First-principles data

clean Ir(111) slab, etch step HF(g) → F (on 1 Ir) + H (on 1 Ir) (HF breaking its H-F bond), surface area of 1.02 nm² per cell
functional: r2SCAN+rVV10
r(F-H) at the TS, bond broken: 1.31 Å
minimum possible magnitude of the TS imaginary frequency: 1038 1/cm

amorphous InGaZnO4 surface bearing 6.9 OH per square nanometre, etch step HF(g) → F (on 1 Ga) + H (on 1 O) (HF splitting its H-F bond, starting over Ga and O), surface area of 1.16 nm² per cell
functional: r2SCAN+rVV10
remark: one patch of a glass that a learned potential made; the surface is metastable, as it has a lower form
r(F-H) at the TS, bond broken: 1.07 Å
minimum possible magnitude of the TS imaginary frequency: 207 1/cm